At the r²SCAN+rVV10 level, a 2D sheet of BAs (space group P63/mmc) (2-layer) shows an ionization potential of 5.16 eV.
According to r²SCAN, TiVSi2(100) surface (space group Immm) (5.1-Å-thick slab) has a density of states within about 0.2 eV of the Fermi level of 0.686 states/eV per atom.